Computed values

vdW-DF3-opt2 predicts that a neutral Sb vacancy (next to 1 Se and 5 Te) in a sheet of Sb6SeTe8 (30-atom cell, from the pure elements) (remark: doubtful: it includes the strain energy of another functional's geometry) has a defect formation energy of 1.62 eV.

PBEsol gives the (100) surface of Zr2Co2Au (P4/mbm) (3.4 Å film) a net moment of 0.19 μB/atom.

PBEsol gives Pt<sub>5</sub>In<sub>3</sub> (Pbam, #55) a density of states within about 0.4 eV of the Fermi level of 0.324 states/eV per atom, a shear modulus (Hill average) of 48.15 GPa, a Young's modulus (Hill average) of 133.2 GPa, a highest zone-centre vibration of the computed cell of 189.0 cm⁻¹, a Poisson's ratio (Hill average) of 0.384 and a longitudinal speed of sound in a polycrystal of 3.935 km/s.

r2SCAN gives Hf<sub>3</sub>C<sub>2</sub>Sn MAX phase a lattice constant a of 3.326 Å and a lattice constant c of 19.68 Å. Experiment gives Hf3C2Sn (P63/mmc) a = 3.32, c = 19.61 Å.

HSE03 gives Ta<sub>3</sub>Ge<sub>2</sub> (P4/mbm, #127) a density of states within about 0.2 eV of the Fermi level of 0.454 states/eV per atom.

LDA gives PtAgF<sub>6</sub> (P-31c, #163) (remark: doubtful: it includes the strain energy of another functional's geometry) an energy of formation of -1.43 eV/atom.

r2SCAN predicts that a (010) film of CdNiF4 (about 10 Å thick ({110} on the underlying tetragonal axes), with Cl for the outermost F) has a largest spin moment on one atom of 1.757 μB.

LDA gives the neutral scandium vacancy (VSc) (site 4 of 5) in ordered Sc<sub>3</sub>Ga<sub>0.25</sub>Al<sub>0.75</sub> (P4/mmm, #123) (32 atoms/cell) a density of states within about 0.4 eV of the Fermi level of 1.289 states/eV per atom.

SG4 gives a Sr<sub>2</sub>NiGe<sub>2</sub>(0 1 0) slab (C2/m, #12) (thickness t = 4.3 Å) (remark: doubtful: it includes the strain energy of another functional's geometry) a surface energy of 0.76 J/m2.

r2SCAN predicts that Ag<sub>3</sub>Pd<sub>5</sub> (Imm2, #44) has a density of states within about 0.4 eV of the Fermi level of 0.835 states/eV per atom and an energy of mixing from Ag and Pd in the P63/mmc structure of -57.53 meV/atom.

r2SCAN gives Ni<sub>3</sub>Pd<sub>5</sub>Se<sub>8</sub> (C2/m, #12) a volume of 17.5 Å³/atom.

r2SCAN+SOC predicts that nickel on the palladium site (NiPd) in Pd<sub>2</sub>B (Pnnm, #58) (doped with 12.5% nickel) has a density of states within about 0.4 eV of the Fermi level of 0.273 states/eV per atom.

r2SCAN predicts that a KBr<sub>2</sub>(0 1 0) slab (C2/m, #12) (thickness t = 7.4 Å) has a computed band gap of 2.31 eV.

r2SCAN gives tungsten on the niobium site (WNb) in NbRu<sub>3</sub>Si<sub>2</sub> (P4/mmm, #123) (substitution level 1/4) a lattice constant a of 2.897 Å, a lattice constant c of 9.544 Å, a mean distance from the doped site to its 14 nearest neighbours of 2.886 Å and a change in volume per atom of -0.673 %.

BEEF-vdW predicts that the (11-20) surface of CoAg3Cu2 (P3m1) (8.2 Å film) (remark: doubtful: it includes the strain energy of another functional's geometry) has a surface energy of 0.88 J/m2.

MACE-MPA-0 (machine-learned potential) predicts that a Sc<sub>3</sub>CoIn<sub>2</sub>(1 1 0) slab (P4/mmm, #123) (thickness t = 9.0 Å) has a surface energy of 1.11 J/m2.